Computed values

[r2SCAN+rVV10] a-SiO2 surface with an areal OH density of 4.1 × 10¹⁴ cm⁻², reaction O-H* + O-Sn(OH)3* → (O)2Sn(OH)2* + H2O (condensation; following O-H* + SnCl4 → O-SnCl3* + HCl and then O-SnCl3* + H2O → O-SnCl2(OH)* + HCl and then O-SnCl2(OH)* + H2O → O-SnCl(OH)2* + HCl and then O-SnCl(OH)2* + H2O → O-Sn(OH)3* + HCl; the grafted Sn is bonded to one O and one OH of the surface), 1.45 nm² cell (remark: one patch of a glass that a learned potential made): highest occupied level of the slab relative to the vacuum level before the reaction = -7.81 eV, lowest unoccupied orbital energy of the unreacted slab on the vacuum scale = -2.38 eV, out-of-plane dipole moment change per cell from the starting surface to the transition state (outward positive) = -0.29 e Å
[HSE06] monoclinic HfO2 (space group P21/c), Al on Hf's site next to Sc on Hf's site, charge -1, spin 1/2, about C1 symmetry, nucleus: Al with 6 O at 1.84 to 2.18 Å, part of the defect, 1.87 Å from the atom with the most spin (remark: this charge is never the stable one; the isotropic part lacks core polarization): isotropic component of the aluminum-27 hyperfine interaction = -15.9 MHz, ²⁷Al anisotropic hyperfine constant b (A∥ = a + 2b) = 0.94 MHz
[PBE0-D3(BJ) on r2SCAN+rVV10 geometries] amorphous SiOₓ with x = 1.5 (modelled as Si44O66), reaction Si-O + H2 → Si-H + H-O of one molecule with one Si-O bond, at one 1.63 Å bond picked as typical, with the attacked Si bonded to 3 O and 1 Si, and the leaving O to 2 Si at an angle of 146° to the bond (remark: barely checked against measurements; the glass is a bond-switching model; probably about 0.2 eV too low, to judge by coupled cluster on molecules): E_TS (vs. free gas + empty glass) = 2.68 eV, energy barrier relative to the most stable pre-reaction complex at the bond = 2.79 eV
[a mean-field microkinetic model on RPBE//rev-vdW-DF2 (worse than guessing on published processes)] thermal MoSi2 ALD on the Si termination of hexagonal MoSi2(10-11) with Mo(PF3)6 in the first half-cycle and Si2H6 in the second, doses: 10 Pa for 2 s then 100 Pa for 10 s, with 5 s purges (remark: this model missed its lab check; no growth of MoSi2; that may be false, as this functional puts deposition too far uphill): net Mo growth per cycle at 100 °C = 0.00 atoms/nm², net Si growth per cycle at 100 °C = 0.00 atoms/nm², net Mo growth per cycle at 200 °C = 0.00 atoms/nm², net Si growth per cycle at 200 °C = 0.00 atoms/nm², net Mo growth per cycle at 300 °C = 0.00 atoms/nm², net Si growth per cycle at 300 °C = 0.00 atoms/nm²
[r2SCAN ΔSCF] alpha-aluminium oxide (space group R-3c, #167), carbon substitutional on aluminum paired with a lanthanum substitutional on aluminum (CAl–LaAl), charge -1, atom: C with 2 O at 1.36 to 1.38 Å and 1 La at 2.93 Å, part of the defect (remark: such values missed their lab check): initial-state C 1s binding-energy shift with respect to the C_Al defect with charge +1 = -5.05 eV
[optB88-vdW//rev-vdW-DF2] surface SiH3SiH2 splitting into SiH3 and SiH2, all adsorbed, on Ru/Si-terminated CsCl-type RuSi(110) precovered with 8.2 Si per nm², 0.97 nm² cell (remark: the same calculation in rev-vdW-DF2 missed its lab check on clean surfaces' barriers; the surface itself rearranges; an adsorbed state may be short-lived): forward activation barrier from the adsorbed reactant = 0.37 eV
[HSE06] cubic yttrium(III) oxide, bismuth substitutional on yttrium (BiY), in its lowest form at each charge (remark: not checked against measurements): E(+2/0) - E_VBM = 1.82 eV, pressure coefficient of the (+2/0) charge transition level with respect to the valence band edge = 24 meV/GPa, linear pressure coefficient of E_CBM − ε(+2/0) = 5 meV/GPa
[RPBE] cobalt metal (Co) (space group P6_3/mmc, #194), fluorine diffusing interstitially, ferromagnetic (remark: not checked against measurements): 3D migration energy barrier E_m without zero-point correction = 0.43 eV, migration energy for three-dimensional diffusion including zero-point energy = 0.42 eV
[r²SCAN] carborundum (SiC) (space group P6_3mc, #186), cleavage on the (10-10) plane, wurtzite structure, cut between atomic planes 1.77 Å apart, with Si and C outermost on both sides: rigid decohesion energy at an opening of 1.05 Å = 4.646 J/m², rigid decohesion energy at an opening of 1.4 Å = 5.689 J/m², rigid decohesion energy at an opening of 1.9 Å = 6.329 J/m², rigid decohesion energy at an opening of 2.6 Å = 6.597 J/m², rigid decohesion energy at an opening of 3.6 Å = 6.697 J/m², unrelaxed W_sep at large separation = 6.730 J/m²
[HSE06] interstitial-type O defect near the boundary of non-crystalline La2O3 on non-crystalline SiO2, 4.4 Å into the amorphous La2O3 from interface 1, bonded to 2 La + 1 Si at charge +2, bonded to 2 La + 1 Si at charge -2 (remark: one site in one model; the defect moves or rebonds away from this site; its depth differs with its charge): integrated spin density in charge state +2 = 0.00 μ_B, shortest interatomic distance from the O atom to a bonded neighbour, Si, charge state +2 = 1.592 angstrom, atomic charge of O in the intrinsic atomic orbital basis, charge state +2 = -0.88 e
[r2SCAN on r2SCAN+rVV10 geometries] clean (010) face of orthorhombic NiSi (Pnma, shortest axis b), N atom (bonded to 2 C and Hf) of intact adsorbed HfCp(NMe2)3, coverage 0.44 per nm² (remark: the thin slab distorts; the surface is metastable, as it has a lower form): ground-state Bader charge of N = -1.29 e, Bader charge on N in the core-hole state, including the charge of the hole = -1.20 e, ΔN_Bader of the adsorbate (core-hole state minus ground state, overestimates charge transfer) = 0.47
[BEEF-vdW on rev-vdW-DF2 geometries] bare Mo(110), ordered monolayer of the carboxylic acid C7H5F9O2 (R-COOH → RCOO* + ½ H2, R = 1H,1H,2H,2H-perfluorohexyl), 2.38 molecules per nm², 1 per cell (remark: not checked against measurements; a carboxylate has bent over, and binds through its carbon too): energy of reaction per attached molecule starting from the unfunctionalised substrate and the gas (negative if downhill) = -2.30 eV
[r2SCAN molecular dynamics] Cu(111) surface, bare before 9.1 Cl per nm² were added, one impact of a neutral 25 eV Ar atom, incident along the normal, aimed at a point 0.1 Å from the highest Cu atom, on a line that passes 1.83 Å from Cl 1.6 Å above the top and 1.97 Å from Cl 1.6 Å above the top, slab at 0 K, depths below the host's highest atom, negative above it (remark: one trajectory, not a mean): potential energy gained by the system at time 81.1 fs = 7.35 eV, potential energy gained by the system at time 114.7 fs = 10.48 eV, potential energy gained by the system at time 145.1 fs = 13.06 eV, potential energy gained by the system at time 176.4 fs = 13.47 eV, potential energy gained by the system at time 207.6 fs = 7.02 eV, potential energy gained by the system at time 247.8 fs = 8.15 eV
[PBEsol ΔSCF on r2SCAN+rVV10 geometries] Si(111)-2×2 with adatoms plus rest atoms, clean, O atom (in CO; bonded to C) of reacted CO (inserted into a surface Si-Si bond), coverage 0.65 per nm² (remark: not checked against measurements; the real surface's full reconstruction is left out; other products may be lower; less sure, as electrons probably drifted into a level that the hole pulls down): O 1s core-electron binding energy shift (ΔCEBE) relative to O bound to C in an isolated CO molecule = -6.83 eV
[optB88-vdW//rev-vdW-DF2] Rh(CH2CHCHCH2)Cp adsorbed on Rh(111) precovered with 1.9 (Cp) per nm², 1.57 nm² cell (remark: the same calculation in rev-vdW-DF2 missed its lab check on clean surfaces): formation energy (against Rh(CH2CHCHCH2)Cp(g)) = -1.65 eV, shift in adsorption energy vs. the clean surface (positive if weaker) = 1.15 eV
[HSE06 on r2SCAN geometries] ZnO (P63mc) with Ta on 6.25% of the Zn sites (2.6×10²¹ cm⁻³), periodic array of neutral dopants, at the undoped r2SCAN lattice, site symmetry 1, no spin-orbit coupling (remark: not checked against measurements): calculated host bandgap before doping = 2.514 eV
[r2SCAN molecular dynamics] single-layer WS2, one impact of a neutral 5 eV Cl atom, incident along the normal, aimed at a point 0.1 Å from the highest W atom, on a line that passes 1.77 Å from S at the top and 1.80 Å from S at the top, slab at 0 K, depths below the host's highest atom, negative above it (remark: one trajectory, not a mean): E_kin,proj(t = 95.7 fs) = 2.32 eV, E_kin,proj(t = 113.1 fs) = 2.45 eV, E_kin,proj(t = 130.5 fs) = 2.30 eV, E_kin,proj(t = 148.6 fs) = 2.18 eV
[HISS + transition-state theory with a kT/h prefactor] Ge dangling bond back-bonded to three Ge atoms near the HfO2/Ge(001) interface, 0.7 Å into the Ge from interface 2, the lower (001) face of Ge against HfO2, total charge +1, reaction: Ge-H → bare Ge + H in a nearby bond (remark: one path at one site in one model; an end point may not be fully relaxed; the path dips below its end; a carrier stays in the bands, so the reacting atoms have another charge; not checked against measurements): log10 of the ZPE-corrected reverse rate constant in s⁻¹ at 125 °C = 8.7, log10 of the ZPE-corrected reverse rate constant in s⁻¹ at 400 °C = 10.6
[r2SCAN+rVV10] ferroelectric o-phase (Pca21) HfO2 (111) layer between two grounded Ru (0001) contacts, 6 cation planes thick, hcp Ru strained to fit the film, abrupt single-domain model, polarization counted from cubic fluorite, polarized from bottom to top, with one O vacancy just under cation plane 2 from the bottom (by its place in the cubic fluorite), on a site that is fourfold in the bulk, one per 45 Å², neutral cell (remark: not checked against measurements): number of electrons donated by the defect to the bottom electrode's own atoms (Bader analysis) = 0.54, electron donation from the defect to the top electrode (TE) atoms by Bader partitioning = 0.14
[HSE06 ΔSCF on r2SCAN geometries] amorphous gallium-zinc oxide (1:5 Ga:Zn), O atom (neighbours Zn at 1.94 Å (which has 4 O), Zn at 1.97 Å (5 O), Zn at 1.99 Å (4 O), Zn at 2.06 Å (4 O)), defect-free, quenched sample 6 (remark: not checked against measurements; a learned potential made the glass): O 1s XPS binding energy shift vs. the mean over O atoms in the defect-free film = 0.04 eV
[rev-vdW-DF2] Sc(cyclo[CCHCHCHCH]) adsorbed on Al/Sc-terminated Al3Sc(111) precovered with 6.9 Sc per nm², 1.16 nm² cell: Bader charge on the adsorbate (net) = -0.60 e, Δφ on adsorption = -0.03 eV, maximum harmonic vibrational wavenumber of the adsorbate = 3113 1/cm
[RPBE//r2SCAN+rVV10] otherwise adsorbate-free Si(001) 2×1 surface with one Ge atom in the subsurface directly under the adsorption site, reaction SiH3* → SiH2* + H* (decomposition of an adsorbed fragment; the group's H moves to a surface Si atom that is three or more bonds from its site) at the two atoms of one dimer (Si-SiH3 and Si-H), 2.36 nm² cell (remark: not checked against measurements; a bare dimer is flat rather than buckled in some state): reaction energy (negative = exothermic) = 0.74 eV, reaction energy for forming the product at the most favorable site found = -0.76 eV
[r2SCAN+rVV10] Ta(110) + 9.8 O/nm² (adsorbed on the bare surface), reaction 1/2 O2(g) → O(surface), 0.92 nm² cell (remark: this method missed its lab check): avg. reaction energy, zero to current coverage = -5.17 eV, mean energy change of the reaction on going from 6.5 nm⁻² to this coverage = -4.87 eV
[LDA] perovskite-type BaTiO3/BaSnO3 superlattice with (110) interfaces, 2 and 2 cation planes in turn, stress-free, space group Pma2, pseudocubic axes a ≤ b (remark: not checked against measurements; the cell is polar, so this may be a frozen ferroelectric's response): P_ionic from formal oxidation states = 11.1 μC/cm2